Compound; Case; Theory; Remark; E_des of the etch product [eV]
CuCl₂(001) surface; reaction Cu(C2H5)2* → Cu vacancy + Cu(C2H5)2(g) at a top Cu atom (originally bonded to 4 Cl), 1.67 nm² cell; r²SCAN+rVV10; "not checked against measurements; a lower magnetic state may exist; a state may be metastable; an electron also moves, which the equation doesn't show; its electronic state is in doubt"; 3.63
ZnF2(110); reaction Zn(C2H5)2* → Zn vacancy + Zn(C2H5)2(g) at a top Zn atom (originally bonded to 5 F), 1.65 nm² cell; rev-vdW-DF2//r²SCAN+rVV10; "not checked against measurements; a state may be metastable"; 0.45
α-AlF3(01-12) at its fivefold site; reaction Al(THF)* + 3 F* → Al vacancy + AlF3(THF)(g) at a top Al atom (originally bonded to 5 F), 1.92 nm² cell; ωB97M-V//r²SCAN+rVV10; not checked against measurements; 5.80
SnF4(001); reaction Sn(PMe3)* + 4 F* → Sn vacancy + SnF4(PMe3)(g) at a top Sn atom (originally bonded to 6 F), 1.65 nm² cell; r²SCAN+rVV10; "not checked against measurements; a state may be metastable"; 5.51
fivefold site of GaF₃(011̄2); reaction Ga(Me2amd)2* + F* → Ga vacancy + GaF(Me2amd)2(g) (Me2amd = N,N'-dimethylacetamidinate) at a top Ga atom (originally bonded to 5 F), 2.01 nm² cell; r²SCAN+rVV10; "not checked against measurements; a state may be metastable"; 5.05
am-Al₂O₃ with 7.2 F per nm² of surface; reaction Al(C2H5)2* + F* → Al vacancy + AlF(C2H5)2(g) at a top Al atom (originally bonded to 2 O and 2 F), 1.11 nm² cell; RPBE//r²SCAN+rVV10; "not checked against measurements; a state may be metastable; one patch of a glass that a learned potential made; the surface is metastable, as it has a lower form"; 1.18
LiF(100); reaction Li(NH3)* + F* → Li vacancy + LiF(NH3)(g) at a top Li atom (originally bonded to 5 F), 1.18 nm² cell; ωB97M-V//r²SCAN+rVV10; not checked against measurements; 3.57
CdF2(111); reaction Cd(hfac)* + F* → Cd vacancy + CdF(hfac)(g) at a top Cd atom (originally bonded to 7 F), 1.50 nm² cell; HSE06-D3(BJ)//r²SCAN+rVV10; not checked against measurements; 3.82
fivefold site of ScF₃(100); reaction ScBr3* → Sc vacancy + ScBr3(g) at a top Sc atom (originally bonded to 5 F), 1.62 nm² cell; r²SCAN+rVV10; "not checked against measurements; a state may be metastable; the vacancy's form may be peculiar to r2SCAN+rVV10"; 5.14
amorphous HfO2 with 6.7 F per nm²; reaction HfI4* → Hf vacancy + HfI4(g) at a top Hf atom (originally bonded to 5 F and 1 O), 1.19 nm² cell; r²SCAN+rVV10; "not checked against measurements; a state may be metastable; one patch of a glass that a learned potential made; the surface is metastable, as it has a lower form"; 4.05
clean w-ZnO(101̄0); reaction Zn(CH3COO)2* + 2 H* (on O) → Zn vacancy holding 2 H + Zn(CH3COO)2(g) at a top Zn atom (originally bonded to 3 O), 1.34 nm² cell; ωB97M-V//r²SCAN+rVV10; "not checked against measurements; a state may be metastable"; 3.75
NiCl₂(101̄4) surface; reaction Ni(PF3)2* + 2 Cl* → Ni vacancy + NiCl2(PF3)2(g) at a top Ni atom (originally bonded to 5 Cl), 1.44 nm² cell; rev-vdW-DF2//r²SCAN+rVV10; "not checked against measurements; another spin state is close in energy"; 1.08
fluorinated anatase TiO2(101), with 10.3 F per nm²; reaction Ti(CH3)3* + F* → Ti vacancy + TiF(CH3)3(g) at a top Ti atom (originally bonded to 4 O and 2 F), 1.16 nm² cell; RPBE//r²SCAN+rVV10; "not checked against measurements; a state may be metastable"; -0.81
ZrF₄ (β polymorph), (100) surface; reaction Zr(CF3COO)4* → Zr vacancy + Zr(CF3COO)4(g) at a top Zr atom (originally bonded to 6 F), 1.54 nm² cell; rev-vdW-DF2//r²SCAN+rVV10; "not checked against measurements; a state may be metastable"; 3.24
ZrF₄ (β polymorph), (100) surface; reaction Zr(acac)4* → Zr vacancy + Zr(acac)4(g) at a top Zr atom (originally bonded to 6 F), 1.54 nm² cell; RPBE//r²SCAN+rVV10; "not checked against measurements; a state may be metastable; crowded by its periodic images"; -1.77
MnCl₂(101̄4) surface; reaction Mn(CO)2* + 2 Cl* → Mn vacancy + MnCl2(CO)2(g) at a top Mn atom (originally bonded to 5 Cl), 1.58 nm² cell; HSE06-D3(BJ)//r²SCAN+rVV10; "not checked against measurements; a state may be metastable; another spin state is close in energy"; 2.37
AgCl(100) surface; reaction Ag(CH3)* → Ag vacancy + Ag(CH3)(g) at a top Ag atom (originally bonded to 4 Cl), 1.81 nm² cell; HSE06-D3(BJ)//r²SCAN+rVV10; "not checked against measurements; includes a rearrangement of the surface; the whole slab distorted, so it may not be the real surface"; 2.29
surface-fluorinated bixbyite In₂O₃(111) (F coverage: 3.4 atoms/nm²); reaction In(C2H5)2* + F* → In vacancy + InF(C2H5)2(g) at a top In atom (originally bonded to 3 O and 3 F), 1.78 nm² cell; r²SCAN+rVV10; "not checked against measurements; a state may be metastable"; 2.52
δ-ZnCl₂(100) surface; reaction Zn(HCOO)* + Cl* → Zn vacancy + ZnCl(HCOO)(g) at a top Zn atom (originally bonded to 4 Cl), 1.82 nm² cell; rev-vdW-DF2//r²SCAN+rVV10; not checked against measurements; 2.49
InF₃(011̄2) surface; reaction In(CO)2* + 3 F* → In vacancy + InF3(CO)2(g) at a top In atom (originally bonded to 6 F), 1.17 nm² cell; ωB97M-V//r²SCAN+rVV10; "not checked against measurements; a state may be metastable"; 3.20
MgCl₂(101̄4) surface; reaction Mg(C2H5)2* → Mg vacancy + Mg(C2H5)2(g) at a top Mg atom (originally bonded to 5 Cl), 1.56 nm² cell; rev-vdW-DF2//r²SCAN+rVV10; not checked against measurements; 2.15
fluorinated (1̄11)-oriented slab of monoclinic ZrO₂ with 18.0 × 10¹⁴ fluorine atoms per cm²; reaction ZrBr2* + 2 F* → Zr vacancy + ZrF2Br2(g) at a top Zr atom (originally bonded to already come out onto the surface, 6.4 Å from its site, and has 6 F), in a rebuilt form of the surface, 1.33 nm² cell; ωB97M-V//r²SCAN+rVV10; "not checked against measurements; the surface has many rebuilt forms, and lower ones may exist; the surface is metastable, as it has a lower form"; 2.48
Rh(111) (one adatom); reaction RhCl2(CO)2* → RhCl2(CO)2(g) at the added Rh atom (originally bonded to 3 Rh), 1.55 nm² cell; r²SCAN+rVV10; "not checked against measurements; its electronic state is in doubt; r2SCAN+rVV10's magnetism here may be an artefact"; 5.70
LaF3(0001); reaction La(OCH3)2* + F* → La vacancy + LaF(OCH3)2(g) at a top La atom (originally bonded to 9 F), 1.33 nm² cell; ωB97M-V//r²SCAN+rVV10; not checked against measurements; 6.76
bare Cr2O3(01-12); reaction Cr(acac)3* + 3 H* (on O) → Cr vacancy holding 3 H + Cr(acac)3(g) at a top Cr atom (originally bonded to 5 O), 1.32 nm² cell; r²SCAN+rVV10; "not checked against measurements; a state may be metastable; crowded by its periodic images"; 3.52
CoCl2(10-14); reaction Co(acac)2* → Co vacancy + Co(acac)2(g) at a top Co atom (originally bonded to 5 Cl), 1.49 nm² cell; rev-vdW-DF2//r²SCAN+rVV10; "not checked against measurements; another spin state is close in energy; its electronic state is in doubt"; 1.30
(010) surface of fluorinated β-Ga₂O₃, 11.6 F atoms/nm²; reaction Ga(NH3)* + 3 F* → Ga vacancy + GaF3(NH3)(g) at a top Ga atom (originally bonded to 3 F and 2 O), 1.37 nm² cell; HSE06-D3(BJ)//r²SCAN+rVV10; "not checked against measurements; the surface is metastable, as it has a lower form"; 4.86
FeCl₂(101̄4) surface; reaction Fe(PMe3)* + 2 Cl* → Fe vacancy + FeCl2(PMe3)(g) at a top Fe atom (originally bonded to 5 Cl), 1.50 nm² cell; rev-vdW-DF2//r²SCAN+rVV10; "not checked against measurements; includes a rearrangement of the surface; its electronic state is in doubt; the vacancy's form may be peculiar to r2SCAN+rVV10"; 1.36